DFT results

Compound; System; Method; Remark; Reaction energy for the conversion step [eV]
bare amorphous HfO2; reaction Hf* + 2 Al(CH3)3(g) → [2 Al in Hf's place, with 2 CH3 adsorbed]* + Hf(CH3)4(g) at a top Hf atom (originally bonded to 5 O), 1.19 nm² cell; ωB97M-V//r2SCAN+rVV10; "not checked against measurements; one patch of a glass that a learned potential made; the new atom lies far from the old one's site"; -1.18
bare rutile SnO2(110); reaction Sn* + SiCl4(g) → [1 Si in Sn's place]* + SnCl4(g) at a top Sn atom (originally bonded to 5 O), 1.29 nm² cell; rev-vdW-DF2//r2SCAN+rVV10; "not checked against measurements; sensitive to the slab's thickness"; -0.88